Calculated properties

We ran DFT-r2SCAN on an ordered alloy with Ta substituting for 1 of 16 Ru atoms in Ru (P6_3/mmc, #194) (charge-neutral Ru15Ta cell with P-6m2 symmetry, under [0001] uniaxial tensile stress, remaining stresses zero) (remark: run without spin, though a magnetic state lies lower at the highest stress) and found that its transverse strain ε_⊥ orthogonal to [2-1-10] and the load under an applied tensile strain of 11.2% is -2.0 %, its transverse strain ε_⊥ orthogonal to [2-1-10] and the load under an applied tensile strain of 12.5% is -2.3 % and its transverse strain ε_⊥ orthogonal to [2-1-10] and the load under an applied tensile strain of 15% is -2.8 %. We ran DFT-r2SCAN on an O vacancy near the interface of HfO2/SiO2 on Si(001) (model 2) (1.1 Å into the amorphous HfO2 from interface 3, the second interface of SiO2 with HfO2, at a site bonded to 2 Hf + 1 Si, Fermi level at the VBM of Si, against O2 molecules) (remark: one site in one model; includes a wider rearrangement of the stack; not converged with the cell's size; a lower structure may be missing; not checked against measurements) and found that its defect formation energy in charge state +2 is 4.89 eV. When Co(CO)3(NO)* → Co(CO)3* + NO* on the Al/Co-terminated CoAl(110) surface with 14.3 preadsorbed Al atoms/nm² (0.91 nm² surface supercell) is calculated with RPBE//rev-vdW-DF2 (remark: the surface itself rearranges; only an estimate, as no saddle converged; the clean surface's value is doubtful), the change in transition-state energy from the clean surface, with both energies relative to the gas is 0.04 eV. We ran HSE06 at r²SCAN's lattice on a boron–boron defect pair (B_Si–B_Si) in 3C-SiC (3C polytype, charge 0, Cs symmetry, local vibrational mode: the 2nd highest of 4, mostly of atoms other than the defect's B and B, in a phonon gap) (remark: its lab check passed, but had no case like this) and found that its ω_harm is 726 cm-1. We ran binary-encounter-Bethe (BEB) theory on G0W0 levels//ωB97X-D3(BJ) on gaseous MoO2(OEt) (name: ethoxodioxomolybdenum) (remark: not checked against measurements) and found that its ⟨σ_ion v⟩ for Maxwellian electrons at kT_e = 2 eV is 2.6e-16 m³/s, its ⟨σ_ion v⟩ for Maxwellian electrons at kT_e = 3 eV is 2.3e-15 m³/s, its ⟨σ_ion v⟩ for Maxwellian electrons at kT_e = 5 eV is 1.7e-14 m³/s and its ⟨σ_ion v⟩ for Maxwellian electrons at kT_e = 10 eV is 9.4e-14 m³/s. We ran r²SCAN+rVV10 on rock salt AlN with Sr on 12.5% of the cation sites and Ti on 12.5% of the cation sites (stress-free, one quasi-random Al36Sr6Ti6N48 cell) (remark: not checked against measurements) and found that its a-axis lattice constant is 4.317 angstrom. When the pre-reaction complex of the gas-phase ligand exchange TiH3Br + SiH4 → TiH4 + SiH3Br (spin singlet) is calculated with PW6B95-D3(BJ)//ωB97X-D3(BJ) (remark: not checked against measurements), the H − H(separated reactants) at 298 K is -41.7 kJ mol⁻¹. We ran r²SCAN+rVV10//rev-vdW-DF2 on Zr(CH3O)(MeCp)2(CH3) adsorbed on Al-terminated D023-ZrAl3(110) (remark: the same calculation in rev-vdW-DF2 missed its lab check on binding energies) and found that its harmonic ΔG_ads at 200 °C, 10 Pa is 0.19 eV, its harmonic ΔG_ads at 300 °C, 10 Pa is 0.52 eV and its harmonic ΔG_ads at 400 °C, 10 Pa is 0.84 eV. We ran r²SCAN ΔSCF on r²SCAN+rVV10 geometries on an F atom (in F5Mo; bonded to Mo, and to Zn of the surface; F-Mo 1.98 Å, F-surface Zn 2.13 Å) of reacted MoF6 (split into F5MoO (with O from the slab, on Zn) and F (on Zn)) on fluorinated wurtzite-phase ZnO(10-10) carrying 11.9 F/nm² (θ = 0.75 nm⁻²) (remark: its lab check passed, but had no case like this; the surface is metastable, as it has a lower form; other products may be lower) and found that its F 1s binding energy (referenced to the vacuum level of the adsorbate-free surface, calibrated to one measured line) is 691.94 eV. We ran DFT-HSE06 on interstitial carbon near the 4H-SiC(0001)/Al2O3 interface (d = 4.4 Å on the 4H-SiC side of interface 1 with Al2O3, Si face (0001), bonding 1C+2Si (q = +2), 1C+3Si (q = -2)) (remark: one site in one model; this method missed its lab check) and found that its E_vert(-1 → -2) − E_V in 4H-SiC is 3.27 eV, its E(q = -2, geometry of q = -1) − E(q = -2, relaxed geometry) is 0.48 eV, its E_vert(-2 → -1) − E_V in 4H-SiC is 2.24 eV, its E(q = -1, geometry of q = -2) − E(q = -1, relaxed geometry) is 0.54 eV and its mass-weighted displacement ΔQ between charge states -1 and -2 is 1.4 amu^½ Å. When the surface reaction MoOCl4_ads → MoCl4_ads + O_ads on Mo(321) with 5.4 × 10¹⁴ cm⁻² of preadsorbed Si (1.11 nm² surface supercell) is calculated with rev-vdW-DF2 (remark: the barrier may be too high, as the path starts above the reactants' lowest state; further bonds break past the saddle), the stretched Mo-O bond length in the TS geometry (bond breaking) is 3.13 angstrom, the TS imaginary mode frequency with a frozen slab (absolute value) is 27 cm-1, the net Bader charge of the adsorbate at the transition state is -2.37 e and the ZPE correction to E_a,fwd is -0.03 eV. When polar orthorhombic (Pca21) ZrO2 with Sc on 12.5% of the cation sites and W on 6.25% of the cation sites (stress-free, one SQS (Zr26Sc4W2O64), homogeneous switching, polar layers become spacers and spacers become polar) is calculated with DFT-r2SCAN (remark: not checked against measurements; another path to the same state is lower), the polarisation switching barrier is 38.7 meV per formula unit. We ran r²SCAN with half a core hole on an O atom (neighbours Ga at 1.85 Å (which has 4 O), Ga at 2.00 Å (6 O), Zn at 2.04 Å (4 O), Zn at 2.18 Å (3 O); 2.87 Å from the defect) at an O vacancy (charge 0; the missing O was bonded to 1 Ga and 2 Zn; nearest metals Zn at 1.4 Å, Ga at 1.7 Å, Zn at 1.9 Å, Ga at 3.1 Å and Ga at 3.4 Å) in amorphous Ga-Zn mixed oxide with a molar Ga-to-Zn ratio of 1:1 (1 eV line broadening, absolute energy scale set by the measured peak of ZnO) (remark: not checked against measurements; a learned potential made the glass) and found that its O K-edge σ_abs at peak 1 of 2 is 1.37 Mb and its oxygen K-edge photoabsorption cross section at peak 2 of 2 is 1.10 Mb. We ran r²SCAN+rVV10 on the band of the N-H stretch of weakly hydrogen-bonded NH2 bonded to Hf and Si (the lower in wavenumber of 2 such; one mode per cell) at the reacting site after the step N-H* + Hf(NEtMe)4 → N-Hf(NEtMe)3* + HNEtMe on NH2-terminated α-cristobalite SiO2(101) (4.9 NH2/nm²) (1.6 nm² supercell) (remark: one of several forms of this termination; the product may have lower forms) and found that its average length of the stretching bonds is 1.027 angstrom, its interatomic force constant along the bond axis, from the Cartesian Hessian is 36.8 eV/Å² and its H-bond length d(H···N) is 2.35 angstrom. When the reaction Mg(C5H5)2(g) + NH2* → NH(MgC5H5)* + C5H6(g) (exchange with a surface group; the two bonds swap partners) at a surface Ga atom on otherwise unpassivated In0.25Ga0.75N(10-10) surface (neighbouring N site occupied by H, cell area 1.39 nm²) is calculated with r²SCAN+rVV10 (remark: not checked against measurements; a higher saddle may lie on the way; a lower path may exist; crowded by its periodic images; one random arrangement of the alloy; the saddle covers only a later part of the step; the saddle covers only part of the step), the reverse activation barrier measured from the adsorbed final state is 0.47 eV. When an ordered monolayer of the alkyne C8H6 (R-C≡CH → RCC* + ½ H2, R = phenyl) on bare Rh(111) (4.6 molecules per nm², 2 per cell) is calculated with rev-vdW-DF2 (remark: this kind of calculation missed its lab check), the SAM thickness (uncoated surface's top atom to molecules' top atom, H atoms excluded) is 5.8 angstrom. We ran LAK with a full core hole on r²SCAN geometries on an O atom (neighbours Ga at 1.86 Å (which has 4 O), Ga at 1.87 Å (5 O), Ga at 1.87 Å (5 O)) in amorphous Ga-Zn oxide (Ga:Zn = 5:1) (defect-free, quenched sample 1, 1 eV broadening, energy scale calibrated to ZnO's measured peak) (remark: not checked against measurements; a learned potential made the glass) and found that its O K-edge σ_abs at peak 1 of 3 is 1.17 Mb, its oxygen K-edge photoabsorption cross section at peak 2 of 3 is 1.22 Mb and its O K-edge XANES peak cross-section (peak 3 of 3) is 0.39 Mb. We ran r²SCAN on r²SCAN+rVV10 geometries on a slab model of the orthorhombic Pca21 HfO2 (011) surface (free-standing, 8 cation layers) (bulk P along [001], H2O surface density of 5 per 37 Å² on each of the two faces) (remark: the same calculation in r2SCAN+rVV10 missed its lab check; includes the effect of the field from its faces' net charge; the bare film is only metastable) and found that its energy of adsorption on the initially bare film, per H2O (negative when energetically favoured) is -1.150 eV. When the Mo5Si3 film grown by thermal ALD from sequential MoOCl4 and Si3H8 exposures, in that order, on Si-terminated Mo5Si3(110) (doses: 10 Pa for 2 s then 100 Pa for 10 s, with 5 s purges) is calculated with a mean-field microkinetic model on RPBE//rev-vdW-DF2 (worse than guessing on published processes) (remark: this model missed its lab check; saturation is unsure, as dense layers rebuild the surface; no growth of Mo5Si3, with solid SiO2 favoured; that may be false, as this functional puts deposition too far uphill), the net Mo gain per ALD cycle at a substrate temperature of 100 °C is 0.032 atoms/nm², the net Si gain per ALD cycle at a substrate temperature of 100 °C is 0.064 atoms/nm², the net Mo gain per ALD cycle at a substrate temperature of 200 °C is 0.00 atoms/nm² and the net Si gain per ALD cycle at a substrate temperature of 200 °C is 0.00 atoms/nm². We ran PBEsol ΔSCF on r²SCAN+rVV10 geometries on a B atom (bonded to 3 Cl, and to 2 Cu of the surface) of intact adsorbed BCl3 on bare Cu(100) slab (θ = 0.99 nm⁻²) (remark: its lab check passed, but had no case like this) and found that its binding energy of the B 1s photoemission line (zero at the Fermi level, calibrated using one measured line) is 191.53 eV. We ran r²SCAN+rVV10 on titanium-doped Hf0.25Zr0.75O2, monoclinic P21/c polymorph, 3.12% cation-site doping (relaxed lattice parameters and positions (zero stress), one Zr24Hf7TiO64 SQS, no configurational averaging) (remark: not checked against measurements) and found that its smallest pseudocubic lattice constant is 5.110 angstrom, its pseudocubic lattice parameter b_pc, with a_pc ≤ b_pc ≤ c_pc is 5.211 angstrom and its max(a_pc, b_pc, c_pc) is 5.278 angstrom. When InSb (space group F-43m) doped with 2.3×10²⁰ cm⁻³ Be occupying 1.56% of the In sublattice (neutral dopant repeated periodically, cell clamped at the dopant-free r2SCAN+rVV10 lattice, SO coupling ignored) is calculated with TASK on r²SCAN geometries (remark: the same calculation in HSE06 missed its lab check), the theoretical doping-induced band gap change between the host-like band edges is 0.015 eV. When a fluorine–vacancy defect pair (F_O–V_La) in A-type La2O3 (charge -3, spin 1/2, on the O site with 4 La at a mean 2.39 Å, about Cs symmetry, nucleus: La with 7 O at 2.37 to 2.80 Å, 3.86 Å from the atom with the most spin) is calculated with DD-PBE0 on HSE06 geometries (remark: hardly checked against measurements for such a metal; the orbital term is left out, and may be large; the isotropic part lacks core polarization), the ¹³⁹La isotropic hyperfine coupling constant is -10.7 MHz and the ¹³⁹La dipolar hyperfine term A_dip (A∥ = A_iso + 2A_dip) is 4.30 MHz. We ran DFT-r2SCAN on a Ga atom (bonded to 4 O; 3.98 Å from the defect) at an O vacancy (charge 0; the missing O was bonded to 4 Zn; nearest metals Zn at 1.4 Å, Zn at 1.4 Å, Zn at 1.7 Å, Zn at 3.1 Å and Zn at 3.4 Å) in amorphous Ga-Zn mixed oxide with a molar Ga-to-Zn ratio of 1:2 (remark: such values missed their lab check; a learned potential made the glass) and found that its ⁷¹Ga quadrupolar coupling constant C_Q is -11.8 MHz and its EFG tensor asymmetry is 0.79. We ran DFT-HSE06 on substitutional F at the O site in low-density amorphous InGaZnO4 (ρ = 4.75 g/cm³) (averaged over sites) (remark: a learned potential made the glass; not checked against measurements; a lower hop is often missed; one hop doesn't show how mobile it is) and found that its minimum migration barrier for a single F hop in the +1 charge state is 1.63 eV. We ran DFT-r2SCAN on a Ga atom (bonded to 4 O; 1.89 Å from the defect) at an O vacancy (charge +2; the missing O was bonded to 3 Ga; nearest metals Ga at 1.9 Å, Ga at 2.1 Å, Ga at 2.4 Å, Ga at 3.1 Å and In at 3.3 Å) in amorphous In-Ga mixed oxide with a molar In-to-Ga ratio of 1:2 (remark: not checked against measurements; a learned potential made the glass; without the cell's charged background, about 0.2 eV higher per unit of positive charge; with the core hole its sign may differ) and found that its initial-state gallium 1s core-electron binding energy minus its mean value in the film without defects is 0.41 eV and its Ga 1s binding energy shift without final-state effects, relative to the same atom in the absence of the defect is 0.23 eV. We ran ωB97M-V/SMD//B3LYP-D4 on the aqueous cleavage of the Si-O bond of SiF3-OGa(OH)2(H2O) (a cluster model of a silicate of Ga) by water (3 further explicit waters, in pure water, associative path) (remark: this method missed its lab check; includes the metal's uptake of water; the metal may hold too few waters; forms with a further bridge, which can be much lower, were left out) and found that its ΔG_PC relative to isolated reactants (T = 25 °C) is -4.3 kJ mol⁻¹. We ran LAK on r²SCAN geometries on a Ga atom (bonded to 5 O; to 4 O without the defect; 3.17 Å from the defect) at an O vacancy (charge +2; the missing O was bonded to 2 Ga and 1 Zn; nearest metals Ga at 1.9 Å, Zn at 2.1 Å, Ga at 2.6 Å, Ga at 3.2 Å and Zn at 3.3 Å) in amorphous 1:3:2 indium-gallium-zinc oxide (remark: such values missed their lab check; a learned potential made the glass) and found that its ⁷¹Ga quadrupolar coupling constant C_Q is -27.9 MHz. When one He atom captured by the Si monovacancy in RhSi (rhodium silicide) (Pnma, #62) (4 Rh neighboring He, counting the cost of forming the Si vacancy, chemical potentials from gas-phase He and elemental Si) is calculated with DFT-r2SCAN (remark: not checked against measurements), the solution energy without ZPE correction is 4.35 eV and the solution energy E_sol including zero-point energy is 4.42 eV. We ran RPBE//rev-vdW-DF2 on bromine transfer from adsorbed SiBr2CH3 to the Si-terminated (10-11) surface of hexagonal MoSi2 to form adsorbed SiBrCH3 (remark: no saddle, as the path falls straight to the products) and found that its energy of the highest point on the proposed path relative to the adsorbed reactant is 0.35 eV. When the recoil ejection of H from the surface of MoS2 monolayer after addition of H at an areal density of 1.4 per square nanometre (outermost H atom with 1 H-S bond to the surface, 1.239 eV recoil along the outward surface normal, 1.40 nm² cell, 0 K, single trajectory) is calculated with r²SCAN molecular dynamics, the magnetisation integrated within the H's atomic spheres at t = 3.93 fs is 0.15 Bohr magnetons, the magnetisation integrated within the H's atomic spheres at t = 10.21 fs is 0.32 Bohr magnetons, the magnetisation integrated within the H's atomic spheres at t = 20.59 fs is 0.36 Bohr magnetons and the magnetisation integrated within the H's atomic spheres at t = 31.17 fs is 0.38 Bohr magnetons. We ran HSE06-D3(BJ)//r²SCAN+rVV10 on the etch step (*N)2(*NH)Si(OCH3) + H2O(g) → (*N)2(*NH)Si(OH) + CH3OH(g) (H2O replacing OCH3) on (0001) surface of β-Si3N4 terminated by NH2 (6.0 nm⁻²) and NH (6.0 nm⁻²) (1.50 nm² supercell) and found that its theoretical gap between the highest occupied and lowest unoccupied levels of the thin slab before reaction, including surface states is 4.23 eV, its pre-reaction highest occupied energy level of the slab with respect to vacuum is -4.88 eV, its E_LUMO − E_vac of the slab before reaction is -0.65 eV, its theoretical E_g of the thin slab at the TS, surface states included is 4.22 eV, its theoretical E_g (thin slab with surface states, after the step, any gaseous product desorbed) is 4.35 eV and its top of the slab's occupied states relative to vacuum at the end of the step, with any evolved gas removed is -5.10 eV.